Calculated properties

optB88-vdW//r2SCAN+rVV10 predicts that acetic acid adsorbed on methylated amorphous SiO2 with 2.8 × 10¹⁴ Si-CH3/cm² and 1.4 × 10¹⁴ OH/cm² (SiOCH model) (1.45 nm² cell) (remark: not checked against measurements; a lower, reacted state exists; one patch of a glass that a learned potential made; the slab may have a lower form) has a molecular adsorption energy (negative if bound) of -0.95 eV.
rev-vdW-DF2//r2SCAN+rVV10 predicts that tricarbonyl(trimethylenemethane)ruthenium adsorbed on a full inhibitor layer of butylamine (bound by BuNH2 → C4H11N*; 1.7 per nm²) on a-Si3N4 with 4.3 NH2/nm² and 4.3 NH/nm² (1.16 nm² cell) (remark: not checked against measurements; one patch of a glass that a learned potential made; the reference layer relaxed to a lower form; the slab has a lower form) has a molecular adsorption energy (negative if bound) of -0.68 eV.
rev-vdW-DF2//r2SCAN+rVV10 predicts that (2,4-dimethylpentadienyl)(ethylcyclopentadienyl)ruthenium adsorbed on a full inhibitor layer of butanal (bound by butanal → C4H7O* + ½ H2; 5.6 per nm²) on bare TiN(100) slab (1.78 nm² cell) (remark: not checked against measurements) has a molecular adsorption energy (negative if bound) of -0.52 eV.
rev-vdW-DF2//r2SCAN+rVV10 predicts that dicarbonyl(methylcyclopentadienyl)(nitrosyl)molybdenum adsorbed on a full inhibitor layer of bis(dimethylamino)dimethylsilane (bound by SiMe2(NMe2)2 → SiC6H17N2* + ½ H2; 2.0 per nm²), less one molecule per cell, on bare Mo(110) (1.54 nm² cell) (remark: not checked against measurements; the adsorbed molecule has taken so much charge that it has all but reacted) has a molecular adsorption energy (negative if bound) of -6.00 eV.
HSE06-D3(BJ)//r2SCAN+rVV10 predicts that H2 adsorbed on amorphous Ta2O5 slab with a surface OH density of 4.7 nm⁻² bearing the O-Ru(CO)3(tmm·H)* species from addition of Ru(tmm)(CO)3 to O-H* (1.27 nm² cell) (remark: not checked against measurements; one patch of a glass that a learned potential made; the slab has a lower form) has a molecular adsorption energy (negative if bound) of -0.33 eV.
r2SCAN+rVV10 predicts that (cyclopentadienyl)tris(dimethylamido)hafnium adsorbed on a full inhibitor layer of isopropanol (bound by iPrOH → C3H7O* + ½ H2; 3.8 per nm²) on bare Ru(0001) (1.57 nm² cell) (remark: not checked against measurements) has a molecular adsorption energy (negative if bound) of -0.66 eV.
r2SCAN+rVV10 predicts that bis(diethylamino)silane adsorbed on bare W(110) (1.13 nm² cell) (remark: crowded by its periodic images) has a molecular adsorption energy (negative if bound) of -4.07 eV.
optB88-vdW//r2SCAN+rVV10 gives MoO2Cl2 adsorbed on a full inhibitor layer of aniline (bound by aniline + OH* → C6H6N* + H2O; 4.2 per nm²), less one molecule per cell, on amorphous HfO2 with 6.7 OH per 100 Å² of surface (1.19 nm² cell) (remark: not checked against measurements; includes a rearrangement of the surface; one patch of a glass that a learned potential made; the adsorbed precursor has a lower state, perhaps behind a barrier) a molecular adsorption energy (negative if bound) of -1.14 eV.
r2SCAN+rVV10 predicts that Mo(CO)6 adsorbed on a full inhibitor layer of methanethiol (bound by MeSH + OH* → CH3S* + H2O; 4.5 per nm²) on amorphous Al2O3 with 7.2 OH per 100 Å² of surface (1.11 nm² cell) (remark: not checked against measurements; includes a rearrangement of the surface; one patch of a glass that a learned potential made; the slab has a lower form) has a molecular adsorption energy (negative if bound) of -0.69 eV.
optB88-vdW//r2SCAN+rVV10 predicts that tetrakis(dimethylamido)hafnium adsorbed on a full inhibitor layer of (dimethylamino)trimethylsilane (bound by SiMe3(NMe2) + H* → SiC3H9* + C2H7N; 2.5 per nm²) on non-crystalline RuO2 skin on Ru(0001) carrying 3.8 OH groups per nm² (native oxide of ruthenium, modelled) (1.57 nm² cell) (remark: not checked against measurements; its electronic state is in doubt; one patch of a glass that a learned potential made) has a molecular adsorption energy (negative if bound) of -0.92 eV.
optB88-vdW//r2SCAN+rVV10 predicts that H2 adsorbed on a full inhibitor layer of 3-hexyne (bound by hexyne + H* → C6H11*; 2.7 per nm²) on amorphous TiO2 with 4.1 OH per nm² (1.46 nm² cell) (remark: r2SCAN+rVV10 missed its lab check on layers' densities and losses; one patch of a glass that a learned potential made) has a molecular adsorption energy (negative if bound) of -0.10 eV.
optB88-vdW//r2SCAN+rVV10 predicts that H2 adsorbed on bare Cu(111) slab (0.88 nm² cell) (remark: not checked against measurements) has a molecular adsorption energy (negative if bound) of -0.06 eV.
HSE06-D3(BJ)//r2SCAN+rVV10 predicts that MoOF4 adsorbed on W native oxide, modeled as a-WO3 with 4.1 OH/nm² (1.46 nm² cell) (remark: not checked against measurements; one patch of a glass that a learned potential made) has a molecular adsorption energy (negative if bound) of -1.00 eV.